Computed values

r2SCAN+SOC predicts that a (110) slab of monoclinic Ir<sub>2</sub>Ca<sub>3</sub>B (#15) (12.2 Å film) (remark: doubtful: it includes the strain energy of another functional's geometry) has a surface energy of 1.00 J m-2.

LDA predicts that a (100) slab of tetragonal In<sub>2</sub>ZnGeN<sub>4</sub> (#121) (11.9 Å film) (remark: doubtful: it includes the strain energy of another functional's geometry) has a surface energy of 2.60 J m-2.

PBEsol gives the (010) surface of MgCu2SiSe3Te (Cm) (4.1 Å film) a surface energy of 0.45 J m-2.

PET-OMat-S (machine-learned potential) gives a (110) slab of tetragonal RhSc<sub>4</sub>Mg<sub>3</sub> (#123) (4.6 Å film) a surface energy of 0.99 J m-2.

SevenNet-l3i5 (machine-learned potential) gives a (010) slab of orthorhombic GaPd<sub>2</sub>Ba (#59) (13.9 Å film) a surface energy of 0.87 J m-2.

HSE06 predicts that a (11-20) slab of hexagonal RuO<sub>3</sub> (#182) (7.1 Å film) (remark: doubtful: it includes the strain energy of another functional's geometry) has a surface energy of 0.18 J m-2.

MS1 gives the (11-20) surface of RbErO2 (R-3m) (3.4 Å film) (remark: doubtful: it includes the strain energy of another functional's geometry) a surface energy of 0.67 J m-2.

rev-vdW-DF2 predicts that a (100) slab of orthorhombic Ru<sub>2</sub>Cr (#62) (5.1 Å film) (remark: doubtful: it includes the strain energy of another functional's geometry) has a surface energy of 3.22 J m-2.